DFT results

Within DFT-r2SCAN, the 99Ru Mössbauer spectrum of FeRuRhSn (F-43m) is found to have a Ru isomer shift δ (vs. Ru metal) of -0.61 mm/s and a Ru quadrupole coupling constant of 0.00 mm/s.